DFT-PBEsol predicts that Ge5Si9 in R3m has an a of 3.896 angstrom, a lattice parameter c of 66.74 angstrom, a volumetric mass density of 3.497 g/cc, a ⟨d_NN⟩ of 2.376 angstrom, a distance from germanium to the closest atom in its first coordination shell of 2.388 angstrom and a largest Ge–ligand distance in the first coordination shell of 2.411 angstrom.
Measurements on MgNb2O6 (magnocolumbite, Pbcn) find a density of 4.99 g/cm³. DFT-PBE predicts that MgNb2O6 in P42/mnm has an a of 4.771 angstrom, a lattice parameter c of 9.218 angstrom, a volumetric mass density of 4.845 g/cc and a ⟨d_NN⟩ of 2.000 angstrom.
As measured, unstrained GaSe (hexagonal) has a density of 5.03 g/cm³ (300 K). DFT-r2SCAN gives GaSe (gallium selenide) in No. 140 (+2.4% strain applied along the [110] axis) an a of 7.863 angstrom, a lattice parameter c of 6.246 angstrom, a volumetric mass density of 5.118 g/cc, a ⟨d_NN⟩ of 2.602 angstrom, a distance from gallium to the closest atom in its first coordination shell of 2.425 angstrom and a largest Ga–ligand distance in the first coordination shell of 3.343 angstrom.
DFT-PBEsol gives wolframite-type ScTaO4 in P2/c (+0.8% biaxial strain in the (100) plane) an a of 4.754 angstrom, a length of lattice vector b of 5.716 angstrom, a lattice parameter c of 5.138 angstrom, a volumetric mass density of 6.897 g/cc, a ⟨d_NN⟩ of 1.958 angstrom and a distance from oxygen to the closest atom in its first coordination shell of 1.899 angstrom.
rev-vdW-DF2 predicts that PbTiCl6 in No. 146 (biaxially strained by +3% in the (0001) plane) has an a of 7.001 angstrom, a volumetric mass density of 3.391 g/cc, a ⟨d_NN⟩ of 2.422 angstrom, a distance from chlorine to the closest atom in its first coordination shell of 2.331 angstrom, a largest Cl–ligand distance in the first coordination shell of 2.399 angstrom and a strain perpendicular to the (0001) plane of -1.857 %.
DFT-PBEsol gives NbCrGe in No. 189 an a of 6.690 angstrom, a lattice parameter c of 3.324 angstrom, a volumetric mass density of 8.411 g/cc and a ⟨d_NN⟩ of 2.499 angstrom.
PBE+U predicts that Gd2Ag5Al5 in No. 47 has an a of 4.444 angstrom, a length of lattice vector b of 5.465 angstrom and a lattice parameter c of 9.605 angstrom.
DFT-PBE gives Zr3Hf2O10 in No. 139 (under 1.5 GPa) an a of 3.599 angstrom, a lattice parameter c of 25.45 angstrom, a volumetric mass density of 7.968 g/cc, a ⟨d_NN⟩ of 2.200 angstrom and an average Hf-site bond length (8 nearest neighbors) of 2.197 angstrom.
DFT-r2SCAN gives AlIn3N4 in No. 8 (biaxially strained by -1.5% in the (010) plane) an a of 12.41 angstrom, a length of lattice vector b of 3.470 angstrom, a lattice parameter c of 5.866 angstrom, a volumetric mass density of 6.354 g/cc, a ⟨d_NN⟩ of 2.010 angstrom and a distance from nitrogen to the closest atom in its first coordination shell of 1.892 angstrom.
DFT-r2SCAN predicts that MoCrSi2 in No. 4 (biaxially strained by -0.8% in the (100) plane) has an a of 4.746 angstrom, a length of lattice vector b of 4.696 angstrom, a lattice parameter c of 4.684 angstrom, a volumetric mass density of 6.495 g/cc, a ⟨d_NN⟩ of 2.356 angstrom and a distance from chromium to the closest atom in its first coordination shell of 2.312 angstrom.
Measurements on unstrained NiO (NaCl type, rhombohedrally distorted, R-3m) find a = 4.18 Å. Measurements on unstrained NiO (trigonal, R-3m) find a density of 6.79 g/cm³ (296 K, X-ray density). DFT-PBE predicts that NiO in R-3m (-1.5% biaxial strain in the (0001) plane) has an a of 2.928 angstrom, a lattice parameter c of 7.348 angstrom, a volumetric mass density of 6.822 g/cc, a ⟨d_NN⟩ of 2.087 angstrom, a distance from oxygen to the closest atom in its first coordination shell of 2.087 angstrom and a largest O–ligand distance in the first coordination shell of 2.087 angstrom.
DFT-PBE gives MnPdAs in No. 189 an a of 6.680 angstrom, a lattice parameter c of 3.750 angstrom, a volumetric mass density of 8.123 g/cc and a ⟨d_NN⟩ of 2.576 angstrom.
DFT-PBE predicts that ZrHfTi2O8 in No. 2 has an a of 4.782 angstrom, a length of lattice vector b of 5.662 angstrom, a lattice parameter c of 5.677 angstrom, a volumetric mass density of 5.808 g/cc and a ⟨d_NN⟩ of 1.987 angstrom.
PBE+U gives Ca4Fe6ReO16 in No. 42 an a of 14.00 angstrom, a length of lattice vector b of 14.01 angstrom and a lattice parameter c of 9.642 angstrom.
Measurements on unstrained MoN (hexagonal) find a density of 9.2 g/cm³ (298 K). Measurements on unstrained MoN (hexagonal, P63mc) find a = 5.725, c = 5.608 Å (superstructure cell with doubled axes). DFT-PBEsol gives delta-MoN in P63mc (-2% biaxial strain in the (0001) plane) an a of 5.568 angstrom, a lattice parameter c of 5.699 angstrom, a volumetric mass density of 9.548 g/cc, a ⟨d_NN⟩ of 2.126 angstrom, a distance from nitrogen to the closest atom in its first coordination shell of 2.111 angstrom and a largest N–ligand distance in the first coordination shell of 2.186 angstrom.
DFT-PBEsol gives Ti2PtNiSi2 in No. 31 (biaxially strained by -0.75% in the (010) plane) an a of 3.673 angstrom, a length of lattice vector b of 6.236 angstrom, a lattice parameter c of 7.120 angstrom, a volumetric mass density of 8.262 g/cc, a ⟨d_NN⟩ of 2.411 angstrom and a distance from nickel to the closest atom in its first coordination shell of 2.326 angstrom.